DFT results

formula & symmetry & case & theory & remark & result \\
\hline
MgAl$_2$GeO$_6$ & R3 & - & PBEsol & - & m$_h$* (harmonic average over directions) 2.069 mₑ; shear modulus (VRH average) 125.0 GPa; E$_{VRH}$ 313.1 GPa; second-order elastic constant C$_{11}$ 401.3 GPa; second-order elastic constant C$_{12}$ 147.3 GPa \\
aluminum monotelluride (AlTe) & R$\bar{3}$m & (0001) in-plane biaxial strain of +0.75% & evGW0@r²SCAN & - & calculated E$_g$^dir 2.540 eV \\
PtSSe & C2/m & - & optPBE-vdW & - & calculated band gap 0.7 eV \\
K$_2$ScTlI$_6$ & R3 & - & r2SCAN & - & minimum optical phonon frequency ω$_{min}$ at the Γ point (imaginary modes negative) 29.78 cm⁻¹; orientationally averaged electronic relative permittivity ε$_r$,∞ 3.809; mean long-wavelength refractive index 1.952 \\
CoTeI & Pmmn & at 3 GPa & rVV10 & - & mean density of states in a window of roughly ±0.2 eV centred on E$_F$ 0.585 states/eV per atom \\
ordered ScTe$_{0.5}$Se$_{1.5}$ & P1 & (010) in-plane biaxial strain of -1.5% & PBEsol & - & minimum optical phonon frequency ω$_{min}$ at the Γ point (imaginary modes negative) 45.88 cm⁻¹ \\
Hf$_3$PtSe$_8$ & P$\bar{3}$m1 & - & HSE06+D3(BJ) & without LO-TO splitting & ω$_{max}$(Γ) 250 cm⁻¹ \\
lead metaniobate (PbNb$_2$O$_6$) & C2/m & (001) in-plane biaxial strain of +1.5% & r2SCAN & without LO-TO splitting & ω$_{max}$(Γ) 833 cm⁻¹ \\
Na$_2$CdHfSe$_2$Te$_2$ & Fmm2 & - & r2SCAN & - & minimum optical phonon frequency ω$_{min}$ at the Γ point (imaginary modes negative) 36.07 cm⁻¹ \\
Hf$_2$Ti$_4$C$_3$N & C2 & - & PBEsol & - & incompressibility 193 GPa \\
LaPbO & P4/nmm & - & r2SCAN & - & volume per atom 24 Å³ per atom \\
Ti2GeO6 & P-31m & - & PBEsol & - & CBM effective mass 0.77 mₑ \\
BaCaCdAs2 & Cmc21 & - & r2SCAN & - & E$_f$ -1.2 eV atom⁻¹ \\
ordered ZnCl$_{1.5}$Br$_{0.5}$ & Pmm2 & - & LDA & doubtful & m$_h$* (harmonic average over directions) 1.253 mₑ \\
RbVCl$_6$ & F$\bar{4}$3m & - & HSE06 & - & mass density 2.261 g/cm3; average distance from each atom to its closest neighbor 2.414 Å; unit-cell edge length a 10.08 Å; avg. NN distance at the Rb site (12 neighbors) 3.576 Å \\
ordered MgSe$_{0.5}$Te$_{0.5}$ & P3m1 & (0001) in-plane biaxial strain of -1.5% & HSE06 & - & calculated E$_g$^dir 2.575 eV \\
K$_2$AlH$_5$ & P4/mmm & - & PBEsol & - & minimum optical phonon frequency ω$_{min}$ at the Γ point (imaginary modes negative) 103.8 cm⁻¹; orientationally averaged electronic relative permittivity ε$_r$,∞ 3.062; mean long-wavelength refractive index 1.750; double refraction (n$_e$ − n$_o$) 0.119 \\
potassium nitrite (KNO$_2$) & Imm2 & - & AFQMC & - & crystal binding energy relative to isolated atoms 3.728 eV atom⁻¹ \\
Hg4S2SeTe & Amm2 & - & r2SCAN & without LO-TO splitting & ω$_{max}$(Γ) 245 cm⁻¹ \\
CsGeTeS$_2$ & P1 & - & r2SCAN & - & volume per atom 36 Å³ per atom \\
Sc3AlN4 & Pm-3m & +3% biaxial strain in the (001) plane & HSE06 & - & volume per atom 11 Å³ per atom \\
RbClF & I4/mmm & - & HSE06 & - & calculated E$_g$^dir 4.933 eV \\
LaBiCu$_2$O$_2$Te$_2$ & P4mm & - & PBEsol & - & volume per atom 19 Å³ per atom \\
NbAl & Pnma & - & HSE06 & - & mean density of states in a window of roughly ±0.4 eV centred on E$_F$ 0.408 states/eV per atom; highest Gamma-point phonon wavenumber of the calculated cell 355.6 cm⁻¹ \\